Simulation summary

Pb2SnHf3O9 (Cmmm)
functional: WC
remark: doubtful: it includes the strain energy of another functional's geometry
E_f: -2.49 eV/atom

Na6CdSn2 (No. 12), under 2 GPa pressure
functional: r2SCAN
density of electronic states g(E) within roughly 0.2 eV on either side of the Fermi level: 0.087 states/eV per atom

Ba2CaTcO6 (I4/m)
functional: PET-OMat-S (machine-learned potential)
elastic constant C44: 49.88 GPa
Hill-averaged Poisson ratio: 0.282
longitudinal acoustic velocity (polycrystalline average): 5.739 km s⁻¹
v_t (polycrystal): 3.162 km s⁻¹
Debye temperature Θ_D from the average sound velocity: 425.5 K

C5H8NO3PTe (P21/c)
functional: DD-RSH-CAM
computed minimum direct energy gap: 4.405 eV